Computed values

1. niobium vanadium silicide NbV₂Si₆ [C222]: TPSS density of states within about 0.2 eV of the Fermi level 0.480 states/eV per atom
2. titanium iridium silicide TiIrSi₂ [P2₁/m]: LAK density of states within about 0.2 eV of the Fermi level 0.455 states/eV per atom
3. germanium, nanosheet: PW91 density of states within about 0.2 eV of the Fermi level 0.152 states/eV per atom
4. bcc hafnium: r²SCAN density of states within about 0.2 eV of the Fermi level 1.867 states/eV per atom, mean Fermi velocity 3.934 10⁵ m/s
5. TaMoCo₆ intermetallic [P4/mmm]: r²SCAN density of states within about 0.2 eV of the Fermi level 0.828 states/eV per atom
6. TiSnS4 [P-4m2], on the lattice of HfSnS4: GGA-PBEsol (remark: doubtful) density of states within about 0.2 eV of the Fermi level 0.119 states/eV per atom
7. L10 NiFe [P4/mmm]: vdW-DF-C09 density of states within about 0.2 eV of the Fermi level 0.637 states/eV per atom, mean Fermi velocity 4.631 10⁵ m/s, spin polarisation near the Fermi level -44.55 %, largest spin moment on one atom 2.601 μB [experiment: Fe0.5Ni0.5 (alloy, Fm-3m): ordered moment 2.54 μB (single crystal, for Fe, 300 K, disordered, neutron scattering)]
8. manganese nickel germanide MnNi₂Ge₂ [Cmcm], ε_biax = -3% in the (100) plane, all other strains zero: GGA-PBE (remark: doubtful) density of states within about 0.2 eV of the Fermi level 1.505 states/eV per atom, energy relative to the unstrained cell 22.52 meV/atom, mean in-plane stress, positive in tension -9.418 GPa
9. titanium molybdenum silicide TiMo₂Si₆ [C222]: GGA-PBEsol density of states within about 0.2 eV of the Fermi level 0.390 states/eV per atom
10. TiNbGe4 [F222]: GGA-PBE density of states within about 0.2 eV of the Fermi level 0.358 states/eV per atom
11. Ni2In-type Cu₂In, fixed Ni₂In cell: optB88-vdW density of states within about 0.2 eV of the Fermi level 0.182 states/eV per atom
12. Fe₂Pb intermetallic [P6₃/mmc]: GGA-PBEsol density of states within about 0.2 eV of the Fermi level 0.956 states/eV per atom, spin polarisation near the Fermi level -62.75 %, largest spin moment on one atom 2.650 μB
13. NiAgIn intermetallic [P3m1], uniaxial strain ε = -2% along [11̄00]: GGA-PBEsol density of states within about 0.2 eV of the Fermi level 0.493 states/eV per atom, energy relative to the unstrained cell 1.452 meV/atom, uniaxial stress, positive in tension -1.286 GPa
14. ordered In₀.₆Ga₀.₄Sb [R3m], under biaxial strain of +1.5% in the (0001) plane: DFT-LDA (remark: doubtful) density of states within about 0.2 eV of the Fermi level 0.037 states/eV per atom
15. TaTiSi2 [P21/m], on the lattice of HfTiSi2: GGA-PBEsol density of states within about 0.2 eV of the Fermi level 0.576 states/eV per atom
16. lithium calcium cadmium germanide Li₄CaCdGe₂ [R3̄m], under biaxial strain of -2% in the (0001) plane: GGA-PBE density of states within about 0.2 eV of the Fermi level 0.245 states/eV per atom, energy relative to the unstrained cell 3.553 meV/atom, mean in-plane stress, positive in tension -1.506 GPa